First-principles data

formula  space group  system  method  result
monoclinic C1 N3 Ti4  P2/c, #13  -  DFT-PBEsol  TCR at 300 K 0.48 % per K; electrical resistivity at 77 K 0.86 μΩ-cm; ρ_wire (8 nm, 300 K, best of three axes) 29 μΩ-cm; current-weighted MFP at 300 K 5.7 nm; Drude lifetime τD at T = 300 K 9.1 fs; electronic part of the thermal conductivity at 300 K derived from the electrical resistivity via the W–F law 42 W m-1 K-1
rhombohedral Ca2 O16 Ti7  R3̄, #148  at 300 K  DFT-r2SCAN  lattice thermal conductivity 3.1 W m-1 K-1; lattice contribution to thermal conductivity in the isotopically pure limit 3.1 W m-1 K-1; lattice thermal conductivity at a grain size of 100 nm 2.9 W m-1 K-1; lattice contribution to the thermal diffusivity 1.1 mm²/s; isochoric heat capacity Cv 2.95 MJ/(m³ K); heat-capacity-weighted anharmonic phonon linewidth as a percentage of frequency 4.8
tetragonal Ag1 In3 P2 Te2  P4̄m2, #115  -  r2SCAN+rVV10  atomic volume 29 Å³ per atom
monoclinic Ba2 F6 O1 V1  Cc, #9  -  r2SCAN+U  computed VBM–CBM gap 1.8 eV
hexagonal Ag1 Ge1 La3 S7  P6₃, #173  -  DFT-r2SCAN  electron Fröhlich coupling constant 1.87; electron-polaron binding energy Eb 61 meV; electron-polaron mass m_pol 1.5 mₑ; valence-band Fröhlich constant 2.04; E_bind of the hole polaron 67 meV; hole polaron effective mass 1.9 mₑ
trigonal Ga1 Ge1 O3  P3̄1m, #162  at 300 K  DFT-r2SCAN  frequency at 50% cumulative lattice thermal conductivity 62 1/cm; frequency at 90% cumulative lattice thermal conductivity 149 1/cm
trigonal Br6 Li1 Rh1 Tl2  P3̄m1, #164  -  r2SCAN+rVV10  high-frequency edge of the phonon DOS 344 1/cm; highest zone-center longitudinal optical phonon frequency 344 1/cm; average phonon frequency 117 1/cm; Debye temperature θD from the average phonon frequency 224 K; largest phonon DOS gap 38 1/cm; ZPE 21.7 meV atom⁻¹
rhombohedral Te2 Ti1  R3̄m, #166  -  DFT-r2SCAN  unscreened plasma energy ħω_pl 2.4 eV; ⟨v_F²⟩^(1/2) 0.39 ×10⁶ m/s; spin-summed density of states at the Fermi energy 0.45 per eV per atom; electron-phonon interaction constant λel-ph 0.34; electron–phonon transport coupling constant λtr 0.54; phonon energy at 50% of the integrated transport EPC strength λtr 14 meV